Relaxed structures from a DFT study of interstitial O near the interface of SiO2 on Si(110)

They can include metastable forms and reference structures, such as a clean host or a free molecule. Learned potentials proposed many of the starting structures, and made any amorphous part.

A periodic cell (H12O147Si304, charge -2), relaxed in HSE06:
463
Lattice="10.8886 11.5491 0 -10.8886 11.5491 0 -0.1241 0.8352 31.0585" pbc="T T T"
Si 1.527 4.094 0.536
Si 1.523 15.637 0.55
Si -2.933 6.085 0.641
Si -9.367 11.866 0.645
Si 1.507 11.862 0.638
Si 2.875 6.046 0.681
Si 1.443 7.896 0.668
Si -8.153 9.867 0.741
Si 2.728 9.866 0.724
Si -2.955 13.713 0.656
Si 7.932 13.711 0.652
Si -2.921 17.636 0.653
Si 2.859 17.592 0.698
Si 1.442 19.453 0.696
Si -2.833 9.926 0.808
Si 8.067 9.934 0.817
Si 2.914 13.745 0.787
Si -7.972 13.756 0.796
Si -4.213 8.033 0.866
Si 6.693 8.037 0.873
Si -4.263 11.767 0.853
Si 6.626 11.765 0.856
Si -4.206 15.688 0.871
Si 6.676 15.683 0.865
Si 0.032 4.121 2.437
Si 0.03 15.664 2.448
Si 0.017 0.299 2.509
Si -1.379 2.203 2.451
Si -1.371 6.042 2.451
Si -0.003 7.958 2.542
Si 0.013 11.844 2.509
Si -1.381 13.748 2.457
Si -1.365 17.59 2.464
Si -1.349 9.905 2.618
Si -0.005 19.51 2.567
Si -1.344 21.46 2.628
Si 4.072 6.04 2.706
Si -6.887 9.883 2.722
Si 3.995 9.882 2.709
Si 4.07 17.587 2.712
Si -5.506 7.99 2.789
Si 5.385 7.993 2.787
Si -5.539 11.8 2.784
Si 5.346 11.798 2.784
Si -6.824 13.761 2.81
Si 4.059 13.757 2.805
Si -5.48 15.675 2.801
Si 5.405 15.67 2.797
Si 1.288 4.13 4.477
Si -2.696 6.042 4.461
Si 1.297 7.963 4.522
Si -9.591 11.832 4.517
Si 1.294 11.828 4.517
Si -2.701 13.746 4.465
Si 8.188 13.746 4.46
Si 1.288 15.675 4.484
Si -2.696 17.593 4.468
Si 1.3 19.514 4.543
Si 2.656 6.045 4.561
Si -4.056 7.969 4.607
Si 6.831 7.971 4.608
Si -8.252 9.898 4.598
Si -2.704 9.898 4.558
Si 2.637 9.894 4.59
Si 8.184 9.901 4.562
Si -4.065 11.819 4.589
Si 6.822 11.821 4.587
Si -8.252 13.759 4.628
Si 2.635 13.754 4.626
Si -4.047 15.673 4.613
Si 6.84 15.672 4.608
Si 2.654 17.592 4.568
Si -1.387 2.197 6.424
Si -0.037 4.127 6.428
Si -1.391 6.05 6.429
Si -1.387 13.744 6.428
Si -0.039 15.675 6.432
Si -1.39 17.6 6.435
Si -0.032 0.276 6.461
Si 4.059 6.044 6.462
Si -5.461 7.969 6.496
Si -0.032 7.968 6.457
Si 5.426 7.97 6.497
Si -6.83 9.898 6.481
Si -1.381 9.895 6.491
Si 4.057 9.898 6.475
Si -5.463 11.827 6.485
Si -0.033 11.822 6.461
Si 5.426 11.826 6.483
Si -6.83 13.754 6.498
Si 4.058 13.752 6.496
Si -5.455 15.674 6.496
Si 5.433 15.671 6.493
Si 4.06 17.592 6.465
Si -0.032 19.518 6.479
Si -1.38 21.447 6.494
Si 1.338 4.126 8.356
Si -2.756 6.05 8.359
Si 2.706 6.047 8.385
Si -4.118 7.972 8.423
Si 1.346 7.971 8.365
Si 6.77 7.974 8.425
Si -8.18 9.897 8.41
Si -2.757 9.896 8.4
Si 2.708 9.896 8.404
Si 8.132 9.897 8.401
Si -9.542 11.824 8.379
Si -4.115 11.823 8.405
Si 1.344 11.822 8.381
Si 6.775 11.825 8.404
Si -2.753 13.747 8.357
Si 2.701 13.748 8.408
Si 8.137 13.748 8.353
Si -8.187 13.752 8.41
Si -4.111 15.672 8.414
Si 1.338 15.673 8.357
Si 6.776 15.672 8.409
Si -2.757 17.601 8.361
Si 2.706 17.595 8.388
Si 1.348 19.521 8.391
Si -1.384 2.199 10.272
Si -0.028 4.13 10.279
Si 4.059 6.049 10.315
Si -1.387 6.056 10.276
Si -0.015 7.973 10.281
Si -6.829 9.896 10.342
Si -1.382 9.893 10.307
Si 4.056 9.899 10.34
Si -10.911 11.821 10.299
Si -5.473 11.823 10.325
Si -0.025 11.818 10.303
Si 5.416 11.822 10.322
Si -6.834 13.749 10.33
Si -1.385 13.745 10.276
Si 4.053 13.747 10.328
Si -5.471 15.673 10.33
Si -0.029 15.676 10.277
Si 5.416 15.671 10.325
Si -1.387 17.604 10.276
Si 4.06 17.599 10.313
Si -0.017 19.523 10.314
Si -1.38 21.445 10.308
Si -5.466 7.974 10.353
Si 5.418 7.975 10.352
Si 1.327 4.137 12.21
Si -2.738 6.052 12.209
Si 2.696 6.057 12.226
Si 1.332 7.977 12.208
Si -2.727 9.897 12.238
Si 8.155 9.896 12.231
Si -9.557 11.815 12.231
Si -4.099 11.809 12.229
Si 1.324 11.81 12.239
Si 6.787 11.812 12.23
Si -2.749 13.744 12.198
Si 2.672 13.741 12.229
Si 8.141 13.745 12.193
Si -8.213 13.751 12.232
Si -4.102 15.676 12.239
Si 1.329 15.679 12.204
Si 6.788 15.677 12.229
Si -2.746 17.605 12.2
Si 2.696 17.601 12.225
Si -4.098 7.982 12.275
Si 6.782 7.985 12.277
Si -8.189 9.899 12.269
Si 2.696 9.896 12.263
Si 1.336 19.526 12.251
Si -1.362 2.199 14.087
Si -0.024 4.134 14.135
Si -1.386 6.073 14.126
Si 4.069 6.073 14.144
Si -0.003 7.976 14.136
Si -5.465 11.823 14.144
Si 5.411 11.814 14.139
Si -6.815 13.733 14.116
Si -1.369 13.735 14.097
Si 4.067 13.729 14.114
Si -5.485 15.67 14.146
Si -0.032 15.669 14.122
Si 5.408 15.658 14.135
Si -1.391 17.608 14.115
Si 4.087 17.618 14.123
Si -5.464 7.994 14.21
Si 5.407 7.996 14.204
Si -6.843 9.902 14.214
Si -1.388 9.876 14.171
Si 4.021 9.9 14.226
Si -0.026 11.807 14.171
Si -0.024 19.526 14.181
Si -1.392 21.441 14.165
Si -0.024 23.367 14.156
Si 1.462 15.647 15.944
Si 1.471 4.12 15.963
Si -2.789 6.061 16.014
Si 2.685 6.106 16.03
Si 8.065 9.902 16.039
Si -4.086 11.831 16.041
Si 6.783 11.858 16.043
Si -2.684 13.745 16.026
Si 8.212 13.755 16.012
Si 6.802 15.657 16.017
Si -2.828 17.603 15.972
Si 2.71 17.613 16.012
Si 1.203 7.962 16.141
Si -2.775 9.89 16.08
Si 1.322 11.834 16.113
Si -9.553 11.856 16.087
Si -8.111 13.724 16.055
Si 2.767 13.702 16.052
Si -4.112 15.641 16.05
Si 1.302 19.518 16.141
Si -4.17 7.987 16.187
Si 6.688 7.985 16.193
Si -8.217 9.902 16.16
Si 2.63 9.859 16.163
Si -1.334 6.039 17.824
Si 0.17 15.727 17.842
Si -1.385 17.48 17.779
Si -1.231 2.37 17.9
Si 0.174 4.255 17.858
Si -1.246 13.851 17.924
Si 4.035 17.522 17.94
Si -1.465 21.528 17.928
Si 3.983 5.997 17.991
Si -1.407 9.86 17.972
Si -5.412 11.791 17.983
Si 5.439 11.776 17.978
Si -6.752 13.725 17.993
Si 4.134 13.731 17.983
Si -5.452 15.677 18.005
Si 5.469 15.657 17.959
Si -0.218 19.513 17.978
Si -0.048 23.394 18.01
Si -5.614 7.934 18.144
Si -0.037 7.955 18.126
Si -6.896 9.981 18.148
Si -0.056 11.773 18.054
Si 5.257 7.939 18.167
Si 3.949 9.967 18.155
O -2.263 5.535 19.117
O -2.296 14.31 19.116
O 8.603 14.332 19.098
O -2.296 17.059 19.093
H -7.666 13.721 19.172
H 3.23 13.751 19.17
O 0.964 4.405 19.307
O -2.349 10.051 19.331
O 8.558 10.121 19.326
O -4.435 11.692 19.302
O 6.417 11.68 19.3
O 6.389 15.705 19.327
O 0.991 15.886 19.278
O 3.11 17.444 19.295
O 3.079 5.951 19.353
O -10.037 11.62 19.372
O 0.845 11.576 19.413
O -4.513 15.688 19.369
O -7.767 10.309 19.523
O 3.13 10.317 19.543
O -4.835 7.654 19.583
O 6.083 7.678 19.587
Si -2.918 4.167 19.668
Si -2.929 15.689 19.685
Si -3.44 10.815 20.226
Si 7.438 10.851 20.229
Si 1.908 16.866 20.191
Si 1.868 5.377 20.255
Si -9.133 10.675 20.328
Si 0.288 19.47 20.259
Si 1.755 10.628 20.377
O 1.06 18.123 20.745
O 1.054 20.824 20.712
O 1.111 9.228 20.759
O 1.057 6.556 20.94
H -1.004 7.956 20.924
H -1.029 19.478 20.92
Si -4.794 8.175 21.108
Si 6.141 8.182 21.117
O -4.254 9.696 21.064
O 6.706 9.695 21.081
O -2.649 4.101 21.236
O -2.58 15.687 21.237
O -2.794 11.849 21.288
O 8.077 11.904 21.274
O 2.498 4.444 21.416
Si 0.37 7.951 21.46
O 2.485 16.061 21.452
O -8.968 11.463 21.718
O 1.947 11.469 21.734
O -6.279 8.216 21.777
O 4.687 8.22 21.821
O -3.93 7.208 22.089
O -3.834 18.757 22.056
O -5.944 15.499 22.33
O 4.927 15.487 22.349
O -7.794 13.619 22.383
O 3.049 13.645 22.374
Si -7.539 15.213 22.5
Si 3.328 15.217 22.516
Si -2.203 4.574 22.691
O -4.262 13.559 22.739
Si -2.158 16.13 22.708
O -1.753 6.123 22.756
Si -3.193 12.356 22.77
Si 7.697 12.356 22.779
O 6.582 13.513 22.805
O -1.672 17.68 22.805
Si -8.827 12.515 22.935
O 0.417 8.001 23.037
Si 2.07 12.494 22.969
O -0.961 3.694 23.205
O -0.946 15.228 23.241
Si -2.774 7.279 23.252
Si -4.804 14.945 23.346
Si -2.748 18.804 23.271
O 0.693 1.684 23.42
Si -6.47 8.334 23.378
Si 4.514 8.354 23.431
O -2.533 8.88 23.409
O 0.687 13.216 23.43
Si 6.058 14.924 23.372
O 7.054 11.109 23.542
O -2.378 20.385 23.457
O -3.549 4.336 23.579
O -3.919 11.169 23.556
O -1.879 12.792 23.572
O 9.025 12.801 23.555
O -3.532 15.924 23.559
H 0.587 8.818 23.675
O -7.735 9.252 23.739
O 3.399 9.393 23.831
Si -0.699 2.285 23.948
O 2.95 4.04 24.034
O 4.134 6.882 24.013
O -5.123 8.945 24.036
Si -0.695 13.8 23.968
O 2.926 15.61 24.048
O 4.101 18.414 24
O 5.952 8.822 24.05
Si -3.699 9.713 24.175
Si 7.311 9.678 24.198
O -8.239 11.747 24.239
O 2.694 11.796 24.274
O 0.87 9.847 24.603
H 0.351 20.728 24.565
Si -8.526 10.238 24.747
O 0.763 21.586 24.654
O -3.041 6.855 24.816
Si 2.356 10.254 24.772
O -5.536 14.789 24.793
O 5.322 14.796 24.82
O -3.023 18.377 24.835
Si -6.972 15.341 25.314
Si 3.884 15.339 25.331
Si 3.612 6.688 25.533
Si 3.617 18.238 25.535
O -0.785 2.542 25.556
O -0.787 14.065 25.577
O 2.015 6.886 25.656
O -3.333 9.922 25.734
O 7.684 9.943 25.748
O 2.016 18.498 25.664
O -0.584 18.684 25.945
O -0.618 7.128 25.978
O -1.87 4.873 26.127
O 4.049 5.218 26.067
Si -2.091 6.477 26.072
O -1.816 16.419 26.146
O 4.014 16.772 26.085
Si -2.066 18.012 26.085
H 6.657 12.232 26.246
O -8.011 9.998 26.271
O 2.925 10.087 26.322
H -4.225 12.259 26.292
O -7.609 14.231 26.291
O 3.242 14.244 26.311
O -6.506 7.829 26.374
O 4.35 7.822 26.4
Si -1.427 3.448 26.733
Si 0.814 7.062 26.704
Si -1.418 14.974 26.749
Si 0.821 18.575 26.743
Si -4.122 10.884 26.776
Si 6.811 10.873 26.763
O 5.398 10.182 26.989
O -5.584 10.275 27.004
Si -6.81 9.26 27.062
Si 4.084 9.276 27.062
O -2.811 7.024 27.416
O -2.746 14.347 27.447
O 8.153 14.34 27.444
O -2.746 18.577 27.437
O -9.482 12.856 27.6
O 1.381 12.852 27.616
O 0.887 5.815 27.728
O 1.048 8.327 27.673
Si -8.217 13.849 27.72
Si 2.657 13.823 27.737
O 0.903 17.306 27.711
O 1.018 19.845 27.706
O -0.386 3.611 27.966
O -0.392 15.131 27.996
O -3.384 10.857 28.214
O 7.528 10.918 28.213
O -1.011 12.018 28.385
O 9.909 12.036 28.387
O 2.191 3.649 28.476
O -1.18 9.414 28.523
O 2.189 15.166 28.521
O -1.18 20.989 28.532
Si 0.811 4.487 28.595
O -7.038 8.873 28.624
O 3.878 8.905 28.64
O 3.764 13.041 28.626
O -7.124 13.065 28.626
Si 0.81 15.998 28.622
O -3.488 16.506 28.748
O -3.502 4.944 28.75
Si -3.488 6.542 28.786
Si 0.389 9.175 28.846
Si -10.304 12.12 28.773
Si 0.552 12.112 28.779
Si -3.416 14.911 28.807
Si 7.472 14.899 28.8
Si -3.462 18.103 28.797
O -5.003 7.109 28.889
Si -1.945 10.789 28.887
Si 8.957 10.826 28.898
O -4.939 14.407 28.903
O 5.951 14.385 28.893
O -4.968 18.684 28.888
Si 0.38 20.733 28.872
O 1.147 22.158 28.938
O 1.125 10.613 28.968
Si -6.145 7.978 29.638
Si 4.767 7.998 29.634
Si -6.078 13.623 29.715
Si 4.813 13.604 29.711
O -2.615 6.991 30.092
O -2.571 14.473 30.131
O 8.316 14.463 30.127
O -2.589 18.54 30.107
O 0.574 4.83 30.163
O -10.17 12.867 30.204
O 0.678 12.872 30.209
O 0.566 16.392 30.173
O 0.507 8.492 30.31
O 0.495 20.067 30.337
O 3.774 7 30.445
O 3.742 18.543 30.447
O -2.068 10.868 30.493
O 8.836 10.898 30.502
H 3.552 10.71 30.647
O 5.524 12.441 30.578
O -5.371 12.454 30.576
O -5.389 8.976 30.657
O 5.523 8.986 30.664
H -7.336 10.702 30.659
O -6.886 14.591 30.727
O 4.006 14.573 30.724
H -5.293 16.576 30.803
H 5.584 16.566 30.801
